First-principles data

aqueous complexation reaction [Ru(H2O)6]³⁺ + C2F3O2⁻ = [Ru(C2F3O2)(H2O)5]²⁺ + H2O, ligand, in any protonation state: trifluoroacetate; PBE0-D3(BJ)/SMD//B3LYP-D4 with no outer waters (remark: the same calculation in ωB97M-V/SMD missed its lab check; the method's mean absolute error on like measurements is 8.8 log units); log₁₀ K_bind (25 °C) 9.2
the reaction Al(Me-amd)I2* → Al(Me-amd)I* + I* on Al-terminated θ-CuAl2(001), Me-amd: N,N'-dimethylacetamidinate; rev-vdW-DF2 (remark: this method missed its lab check); activation energy from the adsorbed reactant 0.11 eV; transition-state energy relative to the gas-phase reactant -1.99 eV
gas-phase ion-pair formation e⁻ + SnCl2(NMe2)2 → SnCl2(NMe2)⁻ + NMe2⁺ + e⁻; ωB97M-V//ωB97X-D3(BJ) (remark: not checked against measurements; a ground state's spin is unsure; the ion is taken intact, though it has a lower isomer); Eth (thermochemical, 0 K) 7.83 eV
amorphous InGaZnO4, interstitial H (charge 0; as H on metal; nearest metals Zn at 1.7 Å, In at 2.1 Å, In at 2.7 Å, In at 3.1 Å and Ga at 3.3 Å); HSE06 on r2SCAN geometries (remark: not checked against measurements; a learned potential made the glass; the structure isn't a minimum in HSE06; this form is never the stable one in HSE06); square root of the second central moment of the full EPR spectrum due to In, Ga and H hyperfine interactions 28.6 mT; square root of the second central moment of the full EPR spectrum due to In, Ga and H hyperfine interactions without the nucleus contributing most 19.1 mT; participation ratio P of the spin distribution (~170-atom cell, whole cell = 1) 0.035
SiGe (F-43m) with In on 3.7% of the Ge sites (8.7×10²⁰ cm⁻³), ordered alloy, periodic array of neutral dopants, at the undoped r2SCAN lattice, no spin-orbit coupling; TASK on r2SCAN geometries (remark: the same calculation in HSE06 missed its lab check); hole effective mass from the plasma frequency 0.307 mₑ; unscreened plasma frequency 1.97 eV
clean Si(111)-2×2 with adatoms, band of the Si-Cl stretch of Cl bonded to Si (2 modes per cell) at the reacting site after the step SiH2Cl2(g) → SiH2Cl* + Cl* (at an adatom and the nearest rest atom (bare Si and bare Si)), 1.5 nm² cell; rev-vdW-DF2 (remark: the product may have lower forms); mean bond distance of the stretching bonds 2.092 Å
gas-phase ion-pair formation e⁻ + GeH2(NHMe2) → GeH2⁻ + HNMe2⁺ + e⁻; CCSD(T)//ωB97X-D3(BJ) (remark: not checked against measurements); Eth (thermochemical, 0 K) 8.45 eV
SiO2 on (110)-oriented Si, Si dangling bond (backed by three Si, a centre of the Pb family) near the interface, 0.9 Å into the Si from interface 2; hybrid DFT (HSE06) (remark: one site in one model; this method failed its lab check); vertical (Franck–Condon) transition level from charge state +1 to 0, above EV of Si 0.34 eV; E_relax after vertical transition (+1 → 0) 0.18 eV; vertical (Franck–Condon) transition level from charge state 0 to +1, above EV of Si -0.07 eV; E_relax after vertical transition (0 → +1) 0.22 eV; offset ΔQ of the potential energy minima in the configuration coordinate diagram, +1/0 1.9 amu^½ Å